DFT results

grain boundary diffusion of Cr along the Σ7 (321)[1̄11] symmetric tilt boundary in fcc Au by r2SCAN meta-GGA (remark: this method missed its lab check) → ΔE_seg (reference: most stable solute site in bulk Au, negative = segregation favored) 0.00 eV
gas-phase reaction GeCl2(OiPr)2 → GeCl2(OiPr) + OiPr by a collision-limit estimate on r²SCAN-D4//PBE0-D3(BJ) (remark: not checked against measurements) → common logarithm of an upper bound on the high-pressure-limit rate constant in s⁻¹ at 200 °C -16.8, common logarithm of an upper bound on the high-pressure-limit rate constant in s⁻¹ at 300 °C -10.3, common logarithm of an upper bound on the high-pressure-limit rate constant in s⁻¹ at 400 °C -5.7